monoclinic GeSi5N8 in Pm, uniaxially strained by -3% along [010]
functional: PBE
distance from N to its farthest first-shell neighbor: 1.841 angstrom
average transverse strain: 0.541 %